Relaxed structures from a DFT study of the reaction Si-O + NH3 → Si-NH2 + H-O of one molecule with one Si-O bond in amorphous CaMgSi2O6

They can include metastable forms, forms that only their symmetry keeps from distorting, and reference structures, such as a clean host or a free molecule. Many lattices were held, and may come from another functional. Learned potentials proposed many of the starting structures, and made any amorphous part.

A cell of the film with the gas or its products, at a minimum along the reaction's path (11 Ca, 3 H, 11 Mg, 1 N, 66 O and 22 Si atoms), relaxed in r2SCAN+rVV10:
114
Lattice="10.9165 -0.1221 -0.0619 -0.1246 11.3665 -0.1936 -0.0607 -0.1931 11.0046" pbc="T T T"
Mg 10.286 2.618 -0.055
O 2.233 4.895 -0.086
O 2.114 9.837 -0.044
Mg 2.427 7.907 0.204
O 8.209 7.97 0.239
Ca 9.394 9.98 0.381
O 8.989 5.389 0.571
Si 7.514 0.936 0.782
O 9.095 1.176 0.753
O 3.657 0.628 0.865
Ca 2.432 2.698 0.977
O 4.529 3.604 1.002
Ca 6.046 8.533 1.124
Si 8.428 6.72 1.24
Si 2.455 10.855 1.151
O 4.089 7.062 1.38
O 7.065 10.93 1.414
O 6.586 2.018 1.549
Ca 0.336 5.676 1.542
O 10.803 3.311 1.821
O 1.197 0.217 1.928
O 1.642 7.535 1.947
Si 5.544 3.142 2.112
O 7.074 6.718 2.083
O 9.723 7.09 2.27
O 3.112 10.155 2.465
Si 2.991 6.865 2.575
Ca 5.139 -0.01 2.718
O 9.711 9.739 2.67
O 6.423 4.309 2.805
O 2.608 5.371 3.026
O 2.051 2.232 3.305
Si 10.243 2.946 3.299
Si 9.935 8.304 3.337
O 5.895 8.958 3.317
Si 1.139 0.917 3.436
O 4.818 2.329 3.374
O 8.63 3.105 3.511
Ca 8.449 0.039 3.604
O 10.458 1.305 3.598
Mg 7.019 7.069 3.925
O 3.422 7.878 3.858
Mg 1.923 9.388 3.912
Si 7.434 4.076 4.06
Mg 2.076 3.959 4.191
O 0.336 8.234 4.302
O 8.668 8.072 4.398
Si 4.768 8.635 4.41
O 0.083 3.878 4.542
O 6.369 0.687 4.583
O 1.412 -0.071 4.68
O 7.895 5.457 4.727
Si 5.488 2.035 4.879
O 6.53 3.253 5.136
O 5.506 7.388 5.268
O 4.591 9.922 5.342
O 8.184 10.364 5.548
Si 8.682 8.86 5.857
O 2.003 9.118 5.906
Mg 6.279 10.827 5.923
O 4.376 1.804 6.002
O 0.984 6.498 6.015
O 2.452 4.232 6.072
Si 0.753 8.173 6.179
O 10.231 8.962 6.332
Mg 10.766 3.441 6.419
Ca 10.498 0.141 6.47
Ca 2.933 11.031 6.484
O 9.124 2.017 6.551
Mg 8.282 5.978 6.607
Si 2.157 5.655 6.782
O 3.541 6.483 6.772
Si 5.086 6.856 6.758
O 7.824 7.894 6.783
O 6.14 5.619 6.995
Mg 3.442 2.965 7.334
O 9.147 4.404 7.367
O 0.901 2.305 7.493
Si 8.401 2.974 7.59
O 6.79 3.147 7.711
O 6.271 11.145 7.799
O 0.873 8.006 7.931
O 5.308 7.96 7.92
O 1.121 -0.118 8.184
Si 6.027 4.494 8.247
O 1.625 5.173 8.245
O 3.37 9.767 8.444
O 4.499 4.171 8.539
N 9.213 0.079 8.552
O 3.117 1.48 8.626
Si 1.473 1.396 8.724
O 9.4 6.677 8.662
H 9.615 0.986 8.76
H 9.679 10.731 8.793
Si 7.456 11.092 8.875
Mg 1.446 9.706 9.047
Si 10.707 7.525 9.061
Ca 7.381 7.774 9.093
Si 4.24 8.552 9.087
O 8.668 2.724 9.283
O 6.836 5.249 9.43
H 7.879 2.258 9.647
Mg 8.912 4.947 9.638
O 3.459 7.267 9.654
O 10.557 8.964 9.739
O 7.766 9.787 9.695
Ca 4.616 0.123 9.783
Si 1.122 5.117 9.78
O 10.71 4.14 9.933
O 6.926 0.823 10.21
O 0.934 1.698 10.223
O 0.698 6.705 10.2
O 5.166 9.214 10.227
Ca 4.367 5.258 10.709

A cell of the film after the reaction (11 Ca, 3 H, 11 Mg, 1 N, 66 O and 22 Si atoms), relaxed in r2SCAN+rVV10:
114
Lattice="10.9165 -0.1221 -0.0619 -0.1246 11.3665 -0.1936 -0.0607 -0.1931 11.0046" pbc="T T T"
O 2.268 9.862 -0.097
Mg 10.259 2.612 -0.036
Mg 2.48 7.878 0.152
O 8.143 8.124 0.232
Ca 9.427 10.073 0.341
O 9.009 5.547 0.487
O 9.011 1.108 0.669
Si 7.429 0.899 0.813
Ca 2.513 2.756 0.919
O 3.664 0.65 0.976
O 4.615 3.618 1.048
Ca 5.989 8.526 1.141
Si 8.429 6.847 1.189
Si 2.471 10.835 1.168
O 4.106 7.047 1.359
O 6.989 10.901 1.45
Ca 0.27 5.697 1.462
O 6.649 2.027 1.672
O 10.693 3.337 1.827
O 1.169 0.139 1.887
O 1.648 7.508 1.879
O 7.099 6.749 2.069
Si 5.584 3.154 2.195
O 9.727 7.217 2.21
Si 2.98 6.83 2.524
O 3.111 10.106 2.467
O 9.688 9.849 2.694
Ca 5.106 -0.033 2.815
O 6.453 4.32 2.913
O 2.599 5.327 2.94
O 2.037 2.238 3.18
Si 10.23 2.947 3.328
Si 9.928 8.396 3.317
O 5.866 8.964 3.319
Si 1.142 0.92 3.351
O 4.824 2.338 3.44
Ca 8.402 0.104 3.641
O 10.474 1.294 3.571
O 8.618 3.018 3.599
O 3.399 7.81 3.848
Mg 7.099 6.97 3.939
Mg 1.961 9.395 3.937
Mg 2.082 3.941 4.129
Si 7.462 4.026 4.164
O 0.333 8.295 4.271
O 8.654 8.137 4.371
Si 4.763 8.536 4.393
O 0.113 3.879 4.533
O 1.472 -0.028 4.617
O 6.326 0.652 4.678
O 7.988 5.399 4.799
Si 5.461 2.02 4.956
O 6.526 3.214 5.218
O 5.535 7.281 5.215
O 4.544 9.799 5.352
O 8.124 10.354 5.682
Si 8.674 8.834 5.875
O 1.954 9.207 5.926
Mg 6.177 10.708 5.944
O 4.317 1.77 6.04
O 2.458 4.239 6.002
O 1.032 6.549 5.97
Ca 10.79 0.151 6.227
Si 0.746 8.204 6.18
O 10.227 9.001 6.308
O 9.435 2.068 6.426
Mg -0.055 3.597 6.517
Ca 3.072 10.998 6.596
Si 2.18 5.656 6.72
Mg 8.347 5.845 6.728
Si 5.148 6.741 6.719
O 3.58 6.448 6.76
O 7.872 7.791 6.763
O 6.173 5.49 6.956
H 8.467 0.3 7.271
Mg 3.327 2.911 7.365
O 1.136 2.357 7.502
O 9.2 4.245 7.509
Si 8.55 2.679 7.696
O 6.921 3 7.755
O 5.372 7.887 7.842
O 5.907 11.016 7.835
O 0.843 8.016 7.92
O 0.998 -0.108 8.208
N 8.44 0.794 8.175
Si 6.093 4.34 8.211
O 1.588 5.154 8.161
O 3.346 9.636 8.439
O 4.552 4.031 8.486
H 9.34 0.586 8.624
O 3.12 1.341 8.707
O 9.423 6.659 8.677
Si 1.475 1.369 8.765
Si 4.312 8.463 9.017
Mg 1.409 9.69 9.039
Si 7.252 -0.176 9.051
Si 10.745 7.476 9.09
Ca 7.434 7.915 9.074
O 6.832 5.168 9.399
O 8.015 10.01 9.407
O 8.732 2.816 9.523
Mg 8.946 4.89 9.595
O 3.565 7.192 9.644
Si 1.211 5.077 9.74
H 7.897 2.433 9.841
Ca 4.436 -0.034 9.916
O 10.641 8.866 9.867
O 10.798 4.153 10.023
O 5.326 9.134 10.097
O 0.911 1.681 10.246
O 0.806 6.663 10.162
O 6.657 0.745 10.313
Ca 4.516 5.222 10.658
O 2.337 4.637 10.782

A cell of the film with the gas or its products, at a minimum along the reaction's path (11 Ca, 3 H, 11 Mg, 1 N, 66 O and 22 Si atoms), relaxed in r2SCAN+rVV10:
114
Lattice="10.9165 -0.1221 -0.0619 -0.1246 11.3665 -0.1936 -0.0607 -0.1931 11.0046" pbc="T T T"
Mg 10.518 2.724 0.075
Mg 2.475 7.999 0.195
O 8.114 8.418 0.242
O 9.006 5.814 0.45
Ca 9.489 10.339 0.449
O 9.173 1.375 0.527
O 3.793 0.732 0.856
Si 7.606 1.349 0.91
Ca 2.761 2.921 0.923
Si 2.596 10.914 1.02
O 4.722 4.011 1.218
Si 8.412 7.106 1.155
Ca 5.844 8.613 1.17
O 7.016 2.752 1.444
O 4.059 7.131 1.384
Ca 0.263 5.898 1.53
O 1.318 0.269 1.748
O 7.293 0.14 1.935
O 10.747 3.571 1.872
O 7.084 6.936 2.033
O 1.643 7.71 1.956
Si 5.812 3.495 2.229
O 9.711 7.446 2.166
O 3.258 10.055 2.216
Si 2.96 6.964 2.58
O 9.631 10.025 2.817
Ca 5.174 0.031 2.854
O 2.517 5.488 3
O 2.182 2.443 3.074
Si 1.385 1.052 3.213
O 6.592 4.597 3.19
O 5.145 2.424 3.332
Si 10.335 3.004 3.319
O 5.77 9.204 3.292
O 10.687 1.374 3.397
Si 9.826 8.543 3.362
O 8.706 3.015 3.587
Mg 1.956 9.439 3.758
Mg 7.104 6.673 3.918
O 3.406 7.937 3.888
Ca 8.548 0.337 4.159
Mg 2.112 4.057 4.185
O 2.001 0.064 4.303
Si 7.645 4.007 4.336
O 8.525 8.118 4.337
O 0.242 8.389 4.292
Si 4.794 8.658 4.422
O 0.159 3.845 4.624
O 6.298 0.678 4.817
Si 5.511 2.097 4.944
H 10.733 0.653 5.049
O 8.231 5.342 4.999
O 5.56 7.331 5.154
O 6.614 3.229 5.304
O 4.554 9.815 5.505
H 0.452 10.904 5.591
N 10.821 0.16 5.933
O 4.252 1.98 5.912
O 1.039 6.612 5.938
Si 8.508 8.691 5.878
O 1.794 9.367 5.865
O 7.982 10.205 5.919
O 2.543 4.372 6.045
O 8.977 2.183 6.137
Si 0.686 8.242 6.106
Mg 6.139 10.791 6.125
O 10.053 8.708 6.417
Ca 2.913 11.188 6.378
Mg 10.694 3.305 6.462
H 0.414 0.969 6.566
Si 5.155 6.841 6.689
Si 2.184 5.772 6.754
O 3.564 6.626 6.777
O 7.722 7.667 6.79
O 6.064 5.503 6.92
Mg 8.405 5.855 6.921
Mg 3.369 3.065 7.346
Si 8.305 2.693 7.493
O 1.067 2.49 7.626
O 9.109 4.125 7.733
Ca 9.793 10.717 7.741
O 5.413 7.963 7.841
O 6.758 3.077 7.851
O 0.928 8.083 7.901
O 6.239 0.142 8.092
O 1.574 5.305 8.207
Si 6.013 4.474 8.251
O 3.495 9.803 8.339
O 1.107 0 8.461
O 3.203 1.509 8.61
O 8.584 1.465 8.591
O 4.482 4.202 8.602
O 9.448 6.717 8.592
Si 1.577 1.52 8.838
Mg 1.613 9.697 8.948
Si 10.741 7.592 9.012
Si 4.376 8.605 8.989
Si 7.436 0.381 9.131
Ca 7.453 8.264 9.075
O 8.169 10.428 9.266
O 6.863 5.301 9.359
Mg 8.898 5.066 9.627
O 10.493 9.059 9.628
O 3.565 7.398 9.67
Ca 4.591 0.16 9.776
Si 1.119 5.19 9.76
O 10.691 4.227 10.005
O 5.436 9.252 10.047
O 0.717 6.804 10.184
O 1.159 1.918 10.346
O 6.704 0.941 10.489
Ca 4.446 5.412 10.649
O 2.235 4.818 10.847
O 2.186 9.734 10.802

A cell of the film with the gas or its products, at a minimum along the reaction's path (11 Ca, 3 H, 11 Mg, 1 N, 66 O and 22 Si atoms), relaxed in r2SCAN+rVV10:
114
Lattice="10.9165 -0.1221 -0.0619 -0.1246 11.3665 -0.1936 -0.0607 -0.1931 11.0046" pbc="T T T"
Mg 10.468 2.687 0.066
Mg 2.454 8.032 0.167
O 8.12 8.469 0.239
O 9.034 5.865 0.412
Ca 9.612 10.336 0.416
O 9.167 1.324 0.628
O 3.841 0.737 0.881
Ca 2.745 2.858 0.859
Si 7.603 1.3 1.016
Si 2.639 10.921 1.021
Si 8.419 7.14 1.13
O 4.688 3.963 1.226
Ca 5.822 8.618 1.152
O 4.038 7.127 1.383
O 7.008 2.735 1.456
Ca 0.266 5.91 1.519
O 1.368 0.293 1.752
O 10.703 3.588 1.864
O 1.627 7.761 1.93
O 7.086 6.94 1.996
O 7.274 0.158 2.1
Si 5.789 3.465 2.234
O 9.703 7.448 2.174
O 3.282 10.031 2.203
Si 2.927 6.998 2.569
O 9.711 10.035 2.798
Ca 5.153 0.014 2.965
O 2.199 2.503 3.039
O 2.439 5.535 2.98
Si 1.437 1.1 3.204
O 6.568 4.598 3.156
Si 10.345 3.008 3.32
O 5.787 9.137 3.304
O 10.735 1.396 3.398
O 5.163 2.418 3.381
Si 9.854 8.547 3.358
O 8.719 3.013 3.658
Mg 1.974 9.464 3.77
Mg 7.101 6.785 3.896
O 3.389 7.945 3.894
Ca 8.559 0.369 4.17
Mg 2.104 4.095 4.169
O 2.125 0.129 4.279
Si 7.633 4.063 4.295
O 8.545 8.182 4.342
O 0.263 8.397 4.297
Si 4.787 8.642 4.436
H 10.613 10.871 4.372
O 0.155 3.846 4.64
O 6.328 0.697 4.887
O 8.211 5.409 4.941
Si 5.552 2.12 4.992
O 5.538 7.319 5.175
O 6.683 3.249 5.316
N 10.79 -0.185 5.54
O 4.564 9.837 5.485
H 0.361 0.829 5.558
H 0.454 10.642 5.767
O 1.056 6.609 5.935
Si 8.541 8.723 5.901
O 1.801 9.366 5.883
O 7.984 10.23 5.94
O 4.296 2.001 5.962
O 2.581 4.376 6.019
Si 0.695 8.231 6.143
Mg 6.143 10.8 6.177
O 9.02 1.924 6.354
O 10.075 8.723 6.439
Ca 2.921 11.196 6.394
Mg 10.662 3.268 6.463
Si 2.191 5.755 6.75
Si 5.152 6.84 6.716
O 3.563 6.621 6.82
O 7.724 7.691 6.777
Mg 8.375 5.876 6.881
O 6.076 5.512 6.954
Mg 3.338 3.058 7.354
Ca 9.786 -0.133 7.607
O 1.051 2.473 7.584
Si 8.262 2.686 7.559
O 9.062 4.128 7.631
O 6.701 3.054 7.824
O 5.423 7.981 7.843
O 0.936 8.051 7.918
O 6.313 0.162 8.15
O 1.559 5.246 8.178
O 1.025 -0.021 8.326
Si 5.988 4.454 8.265
O 3.475 9.799 8.336
O 3.158 1.463 8.602
O 4.453 4.194 8.604
O 9.449 6.713 8.588
Si 1.524 1.473 8.784
O 8.535 1.63 8.824
Mg 1.535 9.723 8.938
Si 10.765 7.544 9.042
Ca 7.516 8.362 9.05
Si 4.377 8.615 8.989
Si 7.479 0.388 9.233
O 8.334 10.489 9.188
O 6.851 5.222 9.397
Mg 8.882 5.069 9.612
Si 1.103 5.106 9.732
O 3.593 7.401 9.691
Ca 4.59 0.141 9.785
O 10.602 8.952 9.78
O 10.651 4.162 9.946
O 5.45 9.283 10.025
O 0.74 6.707 10.178
O 1.082 1.829 10.299
O 6.706 0.789 10.613
Ca 4.421 5.388 10.671
O 2.224 4.7 10.799
O 2.234 9.784 10.771

A cell of the film with the gas or its products, at a minimum along the reaction's path (11 Ca, 3 H, 11 Mg, 1 N, 66 O and 22 Si atoms), relaxed in r2SCAN+rVV10:
114
Lattice="10.9165 -0.1221 -0.0619 -0.1246 11.3665 -0.1936 -0.0607 -0.1931 11.0046" pbc="T T T"
Mg 10.532 2.607 0.018
O 2.18 4.998 0.028
O 2.064 9.769 0.083
O 8.079 8.523 0.261
O 8.984 5.899 0.433
Mg 2.407 7.837 0.354
O 9.198 1.259 0.523
Ca 9.717 10.362 0.607
O 3.702 0.589 0.897
Si 7.627 1.317 0.882
O 4.702 3.838 0.987
Ca 2.624 2.829 1.111
Si 8.398 7.199 1.142
O 7.121 2.818 1.22
Ca 5.813 8.615 1.189
Si 2.441 10.879 1.206
O 4.108 7.011 1.447
Ca 0.114 5.824 1.617
O 0.008 3.556 1.85
O 1.198 0.291 1.883
O 7.213 0.279 2.042
Si 5.86 3.487 1.994
O 7.084 7.014 2.034
O 1.708 7.38 2.174
O 9.681 7.495 2.185
O 3.109 10.103 2.477
Si 3.122 6.689 2.703
Ca 5.087 0.052 2.88
O 6.555 4.643 2.946
O 9.384 9.993 2.859
O 5.252 2.423 3.115
O 2.258 2.131 3.202
O 2.939 5.206 3.232
Si 10.412 3.011 3.263
O 8.795 3.259 3.419
Si 9.704 8.546 3.436
O 5.727 9.176 3.353
O 10.547 1.389 3.509
Si 1.212 0.901 3.576
Mg 1.83 8.946 3.628
O 0.833 10.65 3.831
Mg 7.009 6.903 3.92
O 3.457 7.797 3.946
Ca 8.451 0.44 4.075
Si 7.655 4.194 4.088
Mg 2.368 3.751 4.37
O 0.065 8.183 4.378
O 8.427 8.197 4.443
O 0.254 3.905 4.506
Si 4.751 8.652 4.497
Si 5.499 2.334 4.763
O 8.123 5.522 4.846
H 0.933 10.544 4.795
O 5.985 0.798 4.906
O 6.787 3.263 5.073
O 5.534 7.353 5.255
N 1.725 1.094 5.395
H 2.531 1.719 5.458
O 4.174 2.766 5.534
O 4.528 9.791 5.598
O 1.788 9.196 5.797
O 7.956 10.396 5.83
Si 8.486 8.877 5.943
H 1.06 1.416 6.104
O 8.975 1.877 6.139
O 0.88 6.575 6.116
Mg 6.083 10.877 6.12
Si 0.567 8.236 6.183
O 2.072 4.203 6.303
Mg 10.838 3.408 6.379
O 10.054 9.017 6.405
O 3.51 6.378 6.724
Si 5.068 6.803 6.741
Ca 2.829 10.873 6.673
Mg 8.321 5.946 6.824
Si 2.03 5.713 6.882
O 7.733 7.846 6.877
O 6.11 5.566 6.983
Si 8.283 2.708 7.338
Mg 3.466 3.129 7.319
O 9.081 4.147 7.436
Ca 9.912 0.046 7.468
O 6.699 3.078 7.585
O 0.454 2.234 7.775
O 5.245 7.925 7.898
O 0.794 8.122 7.983
O 6.132 0.235 8.089
Si 6.042 4.422 8.219
O 3.031 1.526 8.36
O 1.625 5.344 8.414
O 1.046 -0.126 8.46
O 8.461 1.679 8.645
O 4.503 4.182 8.575
O 9.386 6.682 8.603
O 3.34 9.768 8.593
Si 1.433 1.438 8.792
O 8.291 10.536 8.848
Si 7.426 0.426 9.042
Si 10.649 7.552 9.112
Ca 7.508 8.456 9.089
Si 4.309 8.577 9.121
Mg 1.398 9.671 9.226
O 6.886 5.087 9.407
Mg 8.857 5.037 9.632
Ca 4.529 0.222 9.827
O 3.528 7.365 9.82
Si 1.042 5.155 9.9
O 10.43 8.942 9.863
O 10.613 4.152 9.999
O 5.429 9.267 10.075
O 1.22 1.822 10.347
O 0.62 6.751 10.296
O 6.731 0.748 10.497
Ca 4.369 5.332 10.614

A cell of the film after the reaction (11 Ca, 3 H, 11 Mg, 1 N, 66 O and 22 Si atoms), relaxed in r2SCAN+rVV10:
114
Lattice="10.9165 -0.1221 -0.0619 -0.1246 11.3665 -0.1936 -0.0607 -0.1931 11.0046" pbc="T T T"
O 2.356 9.882 -0.07
Mg 10.312 2.736 0.094
Mg 2.502 7.936 0.194
O 8.139 8.382 0.179
O 9.068 5.827 0.432
Ca 9.48 10.328 0.44
O 9.024 1.355 0.719
Ca 2.718 2.786 0.658
O 3.814 0.695 0.927
Si 7.468 1.064 0.957
O 4.69 3.742 1.093
Si 8.451 7.105 1.136
Si 2.629 10.894 1.149
Ca 5.991 8.716 1.162
O 4.097 7.165 1.422
O 7.048 10.975 1.394
Ca 0.285 5.947 1.531
O 1.3 0.222 1.783
O 10.529 3.707 1.842
O 6.635 2.078 1.909
O 1.668 7.742 1.949
O 7.125 6.929 2.015
O 9.725 7.487 2.174
Si 5.576 3.258 2.297
O 3.256 10.197 2.462
Si 2.978 7.019 2.604
O 9.642 10.088 2.741
O 2.036 2.581 2.821
Ca 5.311 0.045 2.877
O 6.447 4.454 2.979
O 2.539 5.545 3.021
Si 1.23 1.224 3.079
O 10.565 1.49 3.261
Si 10.206 3.116 3.29
Si 9.868 8.631 3.331
O 5.853 9.059 3.385
O 4.772 2.474 3.542
O 8.617 3.106 3.695
Mg 7.058 7.055 3.907
O 3.388 7.978 3.932
Mg 1.993 9.511 3.899
Mg 2.079 4.082 4.11
Si 7.454 4.127 4.221
O 0.272 8.541 4.293
Ca 8.783 0.423 4.358
O 8.595 8.263 4.364
N 1.923 0.437 4.471
Si 4.774 8.665 4.489
O 0.119 3.869 4.595
H 2.73 1.02 4.727
O 6.318 0.777 4.823
O 7.988 5.502 4.842
Si 5.43 2.132 5.047
H 1.123 0.485 5.181
O 5.498 7.338 5.238
O 6.503 3.337 5.277
H -0.115 10.506 5.253
O 4.555 9.891 5.503
O 10.629 -0.078 5.553
Si 8.571 8.779 5.926
O 1.85 9.365 5.933
O 2.483 4.334 6.01
O 1.035 6.659 5.963
O 7.988 10.274 5.994
O 4.241 1.892 6.099
Mg 6.151 10.871 6.12
Si 0.72 8.279 6.243
O 9.015 1.968 6.305
Mg 10.716 3.204 6.413
O 10.1 8.786 6.487
Si 2.15 5.737 6.739
Ca 2.935 11.087 6.675
Mg 8.293 5.877 6.79
O 3.547 6.556 6.833
Si 5.125 6.827 6.756
O 7.742 7.726 6.764
O 6.097 5.541 7.025
Mg 3.261 3.052 7.441
Si 8.28 2.737 7.514
Ca 9.905 -0.099 7.602
O 1.061 2.44 7.644
O 9.06 4.183 7.571
O 6.709 3.062 7.774
O 5.396 7.988 7.858
O 0.94 8.087 7.986
O 6.279 0.193 8.107
O 1.535 5.244 8.176
Si 5.985 4.431 8.293
O 1.112 -0.05 8.419
O 3.444 9.771 8.459
O 4.445 4.183 8.611
O 9.427 6.764 8.615
O 8.566 1.678 8.772
Si 1.483 1.472 8.889
O 3.124 1.554 8.868
Ca 7.52 8.422 9.017
Si 4.385 8.581 9.048
Si 10.745 7.567 9.092
Mg 1.517 9.715 9.128
Si 7.467 0.467 9.155
O 8.302 10.565 9.194
O 6.836 5.137 9.469
Mg 8.876 5.108 9.6
Si 1.084 5.109 9.731
O 3.627 7.339 9.714
O 10.602 8.973 9.846
Ca 4.614 0.12 9.863
O 10.632 4.164 9.917
O 5.469 9.275 10.043
O 0.733 6.709 10.197
O 0.891 1.792 10.355
O 6.664 0.993 10.487
Ca 4.485 5.354 10.739
O 2.221 4.706 10.786

A cell of the film with the gas or its products, at a minimum along the reaction's path (11 Ca, 3 H, 11 Mg, 1 N, 66 O and 22 Si atoms), relaxed in r2SCAN+rVV10:
114
Lattice="10.9165 -0.1221 -0.0619 -0.1246 11.3665 -0.1936 -0.0607 -0.1931 11.0046" pbc="T T T"
O 1.72 9.978 -0.102
Mg 10.188 2.488 0.008
O 8.261 8.349 0.235
Ca 9.895 10.189 0.241
O 9.011 5.709 0.468
Mg 2.742 8.216 0.5
O 3.492 0.766 0.799
Si 7.417 0.973 1.046
O 9.017 1.119 0.956
Ca 2.425 2.804 1.024
Si 2.555 10.798 1.008
O 4.557 3.649 1.105
Si 8.464 7.03 1.17
Ca 5.924 8.68 1.218
Ca 0.272 5.745 1.468
O 4.129 6.906 1.503
O 3.689 9.74 1.507
O 6.88 10.983 1.636
O 6.681 2.162 1.846
O 10.751 3.368 1.883
O 1.669 7.485 1.92
O 7.144 6.937 2.056
O 9.791 7.244 2.203
Si 5.551 3.252 2.26
O 1.512 11.07 2.308
Si 2.965 6.771 2.637
O 9.853 9.843 2.608
Ca 4.99 -0.039 2.92
O 6.388 4.455 2.968
O 2.508 5.27 3.017
O 2.047 2.157 3.292
Si 10.001 8.41 3.295
Si 10.242 2.932 3.366
O 10.472 1.258 3.493
O 4.779 2.414 3.493
O 5.887 8.925 3.511
Ca 8.492 -0.063 3.562
Si 1.165 0.864 3.613
O 8.649 3.191 3.63
Mg 6.922 7.145 3.943
O 3.335 7.813 3.888
Mg 1.972 9.464 3.987
Mg 2.067 3.875 4.225
Si 7.447 4.156 4.183
O 8.693 8.187 4.314
O 0.379 8.324 4.304
O 3.753 10.213 4.352
Si 4.61 8.755 4.492
O 6.34 0.706 4.748
O 0.115 3.714 4.687
O 7.892 5.546 4.85
O 1.284 0.101 5.027
Si 5.464 2.086 4.967
O 6.543 3.273 5.228
O 5.284 7.259 5.304
O 8.444 10.421 5.61
H 5.5 10.572 5.591
Si 8.747 8.845 5.818
O 1.07 6.436 5.87
O 2.028 9.097 6.019
N 5.381 9.658 6.043
O 4.352 1.835 6.088
O 2.457 4.152 6.119
Si 0.798 8.09 6.142
H 6.265 9.223 6.34
Mg 7.32 0.403 6.39
O 10.254 8.764 6.401
Ca 2.849 11.144 6.411
O 8.771 1.672 6.525
Ca 10.549 0.118 6.615
Mg 0.042 3.708 6.693
O 7.742 7.993 6.708
Si 2.121 5.593 6.794
Mg 8.213 5.959 6.785
Si 5.049 6.731 6.815
H 4.816 9.732 6.899
O 6.123 5.515 7.071
O 3.501 6.355 7.065
Mg 3.477 2.962 7.427
O 9.133 4.137 7.447
O 0.612 2.161 7.673
Si 8.372 2.722 7.674
O 6.779 3.057 7.81
O 0.959 7.76 7.887
O 5.366 7.834 7.967
O 6.62 0.247 8.137
O 1.272 4.974 8.091
O 0.989 11.146 8.09
Si 6.028 4.398 8.341
O 9.311 6.587 8.44
O 3.533 9.789 8.461
O 4.489 4.11 8.633
O 2.985 1.508 8.655
Si 1.358 1.302 8.857
Si 10.675 7.33 8.923
Mg 1.48 9.502 8.941
O 8.644 1.916 9.122
Ca 7.709 8.548 9.078
Si 4.454 8.601 9.128
Si 7.707 0.512 9.299
O 8.534 10.642 9.372
O 6.829 5.083 9.542
O 10.435 8.768 9.525
Mg 8.816 5.032 9.647
Si 0.931 4.914 9.713
Ca 4.626 0.257 9.771
O 10.503 3.952 9.937
O 3.584 7.49 9.89
O 5.592 9.319 10.026
O 0.526 6.481 10.095
O 0.86 1.55 10.386
O 6.701 0.873 10.56
O 2.109 4.524 10.717
Ca 4.335 5.269 10.749

A cell of the film with the gas or its products, at a minimum along the reaction's path (11 Ca, 3 H, 11 Mg, 1 N, 66 O and 22 Si atoms), relaxed in r2SCAN+rVV10:
114
Lattice="10.9165 -0.1221 -0.0619 -0.1246 11.3665 -0.1936 -0.0607 -0.1931 11.0046" pbc="T T T"
Mg 10.219 2.455 0.037
O 1.691 9.95 0.011
O 8.236 8.36 0.197
Ca 9.858 10.187 0.248
O 8.989 5.71 0.418
Mg 2.705 8.175 0.531
O 3.494 0.725 0.898
O 9.085 1.046 0.99
Si 7.485 0.937 1.144
Ca 2.484 2.837 1.127
O 4.671 3.574 1.065
Si 8.459 7.037 1.118
Ca 5.907 8.622 1.141
Si 2.566 10.756 1.106
Ca 0.164 5.654 1.423
O 4.125 6.806 1.501
O 3.685 9.67 1.596
O 6.922 10.955 1.735
O 1.62 7.281 1.825
O 6.831 2.176 1.933
O 10.745 3.314 1.946
O 7.14 6.903 1.996
O 9.775 7.256 2.16
Si 5.631 3.217 2.265
Si 2.9 6.571 2.534
O 1.58 11.007 2.458
O 9.873 9.855 2.588
Ca 4.929 11.232 2.831
O 2.51 5.054 2.901
O 6.426 4.453 2.977
Si 10.019 8.416 3.262
O 2.085 2.118 3.362
Si 10.278 2.91 3.448
O 5.82 8.736 3.421
O 4.827 2.389 3.479
O 10.52 1.237 3.606
Ca 8.543 -0.04 3.67
Si 1.209 0.839 3.717
O 8.693 3.188 3.727
O 3.214 7.577 3.829
Mg 7.015 7.12 3.883
Mg 1.922 9.531 4.12
Si 7.463 4.152 4.212
Mg 2.11 3.822 4.287
O 8.696 8.206 4.278
O 0.389 8.317 4.272
Si 4.493 8.472 4.271
O 3.857 9.966 4.502
O 6.451 0.738 4.7
O 0.166 3.695 4.76
O 7.897 5.559 4.856
Si 5.526 2.061 4.957
O 1.361 0.076 5.13
O 6.531 3.305 5.248
O 5.186 7.446 5.417
O 8.553 10.404 5.638
H 5.14 10.193 5.653
Si 8.765 8.814 5.808
O 1.09 6.4 5.898
O 4.397 1.766 6.058
O 2.578 4.172 6.141
O 2.016 9.06 6.066
Si 0.81 8.036 6.209
H 6.184 9.098 6.337
O 10.251 8.636 6.421
N 5.812 10.042 6.407
Mg 7.223 0.246 6.47
O 8.706 1.598 6.615
Ca 2.927 11.05 6.581
Ca 10.541 0.124 6.705
O 7.754 7.942 6.676
Mg 0.028 3.702 6.763
Si 2.15 5.574 6.833
Mg 8.221 5.957 6.797
Si 5.003 6.821 6.902
O 6.076 5.593 7.045
O 3.469 6.419 7.161
H 5.345 10.102 7.304
Mg 3.572 2.922 7.408
O 9.136 4.116 7.462
O 0.604 2.157 7.731
Si 8.333 2.714 7.699
O 6.775 3.16 7.787
O 0.987 7.738 7.938
O 1.27 4.938 8.098
O 5.381 7.887 8.052
O 1.007 11.144 8.156
O 6.537 0.562 8.265
Si 6.015 4.475 8.319
O 9.332 6.563 8.451
O 4.486 4.146 8.62
O 3.486 9.825 8.588
O 3.012 1.507 8.653
Si 1.388 1.311 8.898
Si 10.685 7.304 8.951
Ca 7.729 8.578 9.034
Mg 1.458 9.509 9.038
O 8.618 2.031 9.218
Si 4.466 8.668 9.201
O 8.52 10.711 9.274
Si 7.689 0.614 9.364
O 6.815 5.173 9.515
O 10.429 8.749 9.545
Mg 8.818 4.978 9.613
Si 0.973 4.892 9.733
Ca 4.651 0.339 9.868
O 10.541 3.949 10.004
O 3.67 7.523 9.986
O 5.619 9.429 10.041
O 0.559 6.46 10.109
O 0.916 1.558 10.434
O 6.736 0.853 10.689
O 2.171 4.491 10.702
Ca 4.393 5.227 10.743
